{"formula": "SiF3I(a) → SiF3(a) + I(a) on the Si-terminated (110) face of Mo5Si3", "xc": "r2SCAN+rVV10//rev-vdW-DF2", "remark": "not checked against measurements", "ΔEr (each adsorbed species calculated separately) [eV]": -1.91}
{"formula": "reaction Al(CH3CH(CH2)CH3)3Cl* + ZrCl3* → Al(CH3CH(CH2)CH3)2Cl* + Zr(CH3CH(CH2)CH3)Cl3* on Al-terminated D023-ZrAl3(110)", "xc": "rev-vdW-DF2", "remark": "this method puts whole depositions too far uphill", "ΔEr (each adsorbed species calculated separately) [eV]": -0.95}
{"formula": "bilayer-stepped 4H-SiC(0001), otherwise H-saturated", "case": "reaction CH3* + H* → CH2* + H2(g) (elimination from an adsorbed fragment; the group's H leaves with the other site's H) at two neighbouring atoms of a step's edge (C-CH3 and C-H), periodic surface cell, 2.62 nm²", "xc": "RPBE//r2SCAN+rVV10", "remark": "not checked against measurements", "overall reaction energy, products separated [eV]": 3.51, "reaction energy with products still adsorbed [eV]": 3.52, "energy needed to release the adsorbed product into the gas phase [eV]": -0.01}
{"formula": "CHCHNH2* dissociation to CHCHNH* and H* on NiSi(010) with mixed Ni/Si termination (indexed with b < a < c)", "xc": "r2SCAN+rVV10//rev-vdW-DF2", "remark": "not checked against measurements", "ΔEr (each adsorbed species calculated separately) [eV]": -0.58}
{"formula": "Al(CH3)2F* fragmentation step giving Al(CH3)F* + CH3* on an Pt(111) slab", "xc": "r2SCAN+rVV10//rev-vdW-DF2", "remark": "this method puts whole depositions too far uphill; a bond is so stretched that an adsorbate may be little more than its pieces", "ΔEr (each adsorbed species calculated separately) [eV]": -0.43}
{"formula": "the reaction CH3C(O)CHC(CH2)O* → CH2C(O)CHC(CH2)O* + H* on Rh(100)", "xc": "r2SCAN+rVV10//rev-vdW-DF2", "remark": "not checked against measurements", "ΔEr (each adsorbed species calculated separately) [eV]": -0.57}
{"formula": "hydroxylated α-Al2O3(0001), with 15.3 bridging OH per nm²", "case": "reaction O-AlMe(OiPr)* + O → O-Al(OiPr)(CH2)* + OH (hydrogen abstraction by a radical; following O-H* + AlMe2(OiPr) → O-AlMe(OiPr)* + CH4; the grafted Al is bonded to one O and one OH of the surface), 1.37 nm² cell", "xc": "rev-vdW-DF2//r2SCAN+rVV10", "remark": "not checked against measurements", "reaction energy from separated reactants to separated products [eV]": -0.23}
{"formula": "α-cristobalite SiO2(101) slab with 4.9 single Si–OH groups per square nanometer of surface", "case": "reaction O-H* + O-Ta(NMe2)4* → (O)2Ta(NMe2)3* + HNMe2 (later ligand exchange; following O-H* + Ta(NMe2)5 → O-Ta(NMe2)4* + HNMe2; the grafted Ta is bonded to one O of the surface), slab area 1.63 nm² per cell", "xc": "HSE06-D3(BJ)//r2SCAN+rVV10", "remark": "not checked against measurements", "energy of reaction including desorption of the gaseous product [eV]": -0.27, "reaction energy to the separated products, at the best site found [eV]": -0.35, "ΔE_rxn to the adsorbed products, prior to product desorption [eV]": -0.79, "energy change on desorption of the product molecule (adsorbed → gas) [eV]": 0.53}
{"formula": "vitreous InGaZnO4", "case": "reaction Zn-O + NH3 → Zn-NH2 + H-O of one molecule with one Zn-O bond, minimum over the sampled bonds of this type", "xc": "r2SCAN on r2SCAN+rVV10 geometries", "remark": "the same calculation in r2SCAN+rVV10 missed its lab check on reaction energies; a learned potential made the glass; the search is unsure in glasses with a metal; the attacked bond doesn't fully break", "ΔE_rxn (vs. free molecule + empty glass, negative = favourable) [eV]": -0.07}
{"formula": "Ni adatom formation via Ni(CH3CH(CH3)NCHCHNC(CH3)CH3)* → Ni* + CH3CH(CH3)NCHCHNC(CH3)CH3* on the Al-terminated (10-11) face of Ni2Al3", "xc": "rev-vdW-DF2", "remark": "this method puts whole depositions too far uphill", "ΔEr (each adsorbed species calculated separately) [eV]": -0.47}
{"formula": "vitreous Si4O5N2", "case": "reaction Si-O + HBr → Si-Br + H-O of one molecule with one Si-O bond, a single typical 1.66 Å bond between the attacked Si (bound to 3 O, 1 N) and the leaving O (bound to 2 Si, bond angle 93°)", "xc": "r2SCAN on r2SCAN+rVV10 geometries", "remark": "the same calculation in r2SCAN+rVV10 missed its lab check on reaction energies; a learned potential made the glass; the attacked bond doesn't fully break", "ΔE_rxn (vs. free molecule + empty glass, negative = favourable) [eV]": 1.66}
{"formula": "decomposition of adsorbed SiH2I2 to adsorbed SiHI2 and adsorbed H on silicon-terminated C54 TiSi2(111) with 5.9 preadsorbed iodine atoms per square nanometer", "case": "cell cross-section 1.36 nm^2", "xc": "r2SCAN+rVV10//rev-vdW-DF2", "remark": "not checked against measurements; the surface itself rearranges; the layer rearranges into a higher form than its reference, and a lower one may exist; the layer has a lower arrangement that the search missed", "ΔEr (each adsorbed species calculated separately) [eV]": 0.18}
{"formula": "the reaction SiBrCl2* → SiBrCl* + Cl* on Mo/Si-terminated tetragonal MoSi2(110)", "xc": "RPBE//rev-vdW-DF2", "remark": "not checked against measurements", "ΔEr (each adsorbed species calculated separately) [eV]": -0.23}
{"formula": "CHCCHCHCO* dissociation to CHCCHCHC* + O* at the (100) surface of iridium", "xc": "rev-vdW-DF2", "remark": "not checked against measurements", "ΔEr (each adsorbed species calculated separately) [eV]": 0.11}
{"formula": "(0001) surface of β-Si3N4 with 6.0 NH2 nm⁻² and 6.0 NH nm⁻²", "case": "etch step (*N)SiF3 + HF(g) → *NH + SiF4(g) (HF breaking the last Si-N back bond; once the site has reacted with 2 HF; the site also has a dative bond), 1.50 nm^2 surface supercell", "xc": "rev-vdW-DF2//r2SCAN+rVV10", "remark": "not checked against measurements; other bonds change too; the by-product is still bonded; the reference surface relaxed to a lower form", "reaction energy with products still adsorbed, relative to the separated reactants [eV]": -1.26, "energy of the desorbed gaseous product relative to its adsorbed state [eV]": 0.64}
{"formula": "GaN(10-10), with one NH2 on each top Ga and one H on each top N", "case": "etch step *NH + HBr(g) → Br (held as an anion, near the surface but with no covalent bond to it) + *NH-H (HBr splitting its H-Br bond), 0.99 nm² cell", "xc": "r2SCAN+rVV10", "remark": "not checked against measurements", "reaction energy from separated reactants to product [eV]": 0.53}